GLLB-SC run on Zn₆SSe₃Te₂ (#156), at a pressure of 4.5 GPa finished: hole mass (harmonic mean over directions) = 0.285 m_e
r2SCAN run on tetragonal Ruddlesden-Popper Sr₃Hf₂O₇, at a pressure of 6 GPa finished: hole mass (harmonic mean over directions) = 1.367 m_e
r2SCAN run on Mg4ZnO5 (R-3m) finished: hole mass (harmonic mean over directions) = 1.223 m_e
PBEsol run on PbFe2TiO6 (R3), on the lattice of BaFe2TiO6 (remark: doubtful) finished: hole mass (harmonic mean over directions) = 2.982 m_e